First-principles data

Formula & Space group & Theory & Result \\
\hline
ordered La$_3$PTe$_{1.5}$S$_{0.5}$ & C2/m & r2SCAN+rVV10 & d$_{NN}$(La–P) 2.95 Å; d$_{NN}$(La–S) 2.97 Å; d$_{NN}$(La–Te) 3.26 Å \\
Ta4Co2N & Fd-3m & r2SCAN & d$_{NN}$(Ta–N) 2.17 Å; d$_{NN}$(Ta–Co) 2.50 Å \\
La2YTe4 & Imma & r2SCAN+rVV10 & d$_{NN}$(Y–Te) 3.06 Å; d$_{NN}$(La–Te) 3.18 Å \\
Rb$_3$Sb$_2$Br$_9$ & P$\bar{3}$m1 & r2SCAN+rVV10 & d$_{NN}$(Sb–Br) 2.66 Å; d$_{NN}$(Rb–Br) 3.85 Å \\
CaZr2TeO8 & Cmmm & r2SCAN & d$_{NN}$(Te–O) 1.92 Å; d$_{NN}$(Zr–O) 2.03 Å; d$_{NN}$(Ca–O) 2.21 Å \\
cesium potassium plutonium chloride CsK$_2$PuCl$_6$ & R3 & r2SCAN+rVV10 & d$_{NN}$(Pu–Cl) 2.73 Å; d$_{NN}$(K–Cl) 3.02 Å; d$_{NN}$(Cs–Cl) 3.34 Å \\
rubidium yttrium thorium telluride Rb$_3$YTh$_2$Te$_6$ & C2/m & r2SCAN+rVV10 & d$_{NN}$(Y–Te) 3.12 Å; d$_{NN}$(Th–Te) 3.17 Å; d$_{NN}$(Rb–Te) 3.58 Å \\
rubidium lithium plutonium telluride Rb$_2$Li$_2$PuTe$_4$ & C2/m & r2SCAN+rVV10 & d$_{NN}$(Li–Te) 2.76 Å; d$_{NN}$(Pu–Te) 3.06 Å; d$_{NN}$(Rb–Te) 3.69 Å \\